DFT results

Task: estimate the r2SCAN on HSE06 geometries result for Zr_Al-C_N in AlN (aluminum nitride) (charge -1, spin 1/2, about Cs symmetry, nucleus: N with 3 Al at 1.84 to 1.88 Å and 1 Zr at 2.09 Å, 2.09 Å from the atom with the most spin, mean of 2 alike).
Answer: ¹⁴N quadrupole coupling constant e²qQ/h -0.94 MHz and Voronoi spin population of the atom 0.048 electrons

Q: What does HSE06 on r2SCAN geometries give for an O atom (bonded to 2 In and 2 Zn; 2.81 Å from the defect) at an O vacancy holding one H (charge +1; as H on metal; the missing O was bonded to 3 In and 1 Zn; nearest metals In at 2.2 Å, In at 2.5 Å, Zn at 2.5 Å, In at 2.5 Å and In at 3.0 Å) in amorphous In-Ga-Zn oxide (In:Ga:Zn = 1:3:6) (remark: such values missed their lab check; a learned potential made the glass)?
A: The ¹⁷O QCC (C_Q) is 3.92 MHz.

Q: What does r2SCAN+rVV10 give for a single Ru adatom on fluorinated α-Al2O3(0001), with 15.3 bridging F per nm² (unreacted with the surface) (remark: this method missed its lab check)?
A: The E_bind vs. free atom (> 0 if bound) is 0.17 eV.

Task: estimate the rev-vdW-DF2 result for Al(C2H5)3 adsorbed on Al-terminated γ-TiAl(110) precovered with 19.0 Ti per nm² (1.37 nm² cell) (remark: the surface itself rearranges; the layer rearranges into a lower form than its reference; it may split as it lands).
Answer: ΔΦ (after minus before adsorption) -0.54 eV and top harmonic vibrational frequency of the adsorbed species 3000 cm⁻¹

Task: estimate the DFT-HSE06 result for a Si atom (bonded to 1 H at 1.61 Å and 3 Si at 2.34 to 2.38 Å; bonded to the added H; 4.6 Å into the Si from the interface) at interstitial H (charge +1; 5.4 Å into the Si from the interface) in a stack of Si4O5N2 film on the Si(001) substrate (remark: one small model of the interface).
Answer: silicon partial atomic charge (IAO scheme, ground state) 0.21 e

Task: estimate the DFT-r2SCAN result for H_i-Si_Ga in GaP (gallium(III) phosphide) (charge 0, atom: P with 1 Si at 2.28 Å and 3 Ga at 2.37 to 2.38 Å, 2.3 Å from the defect).
Answer: QTAIM atomic charge of P in the ground state -1.00 e and Bader charge difference Δq of P (defective minus pristine crystal) -0.20 e

Task: estimate the DFT-PBEsol result for the band of the O-H stretch of weakly hydrogen-bonded OH bonded to Si (the lower in wavenumber of 2 such; 2 modes per cell) at the reacting site before the step O-H* + HfCp2Me2 → O-Hf(C5H5)2Me* + CH4 on α-cristobalite SiO2(101) slab bearing 4.9 single silanols (≡Si-OH) per square nanometer of surface (lateral cell size 1.6 nm²).
Answer: mean bond distance of the stretching bonds 0.985 angstrom

Q: What does r2SCAN on HSE06 geometries give for Zr on Hf's site next to interstitial H in monoclinic HfO2 in P21/c (charge 0, spin 1/2, about C1 symmetry, nucleus: Zr with 7 O at 2.14 to 2.25 Å and 1 H at 2.34 Å, part of the defect and with the most spin) (remark: this charge is never the stable one)?
A: The Voronoi spin population of the atom is 0.433 electrons.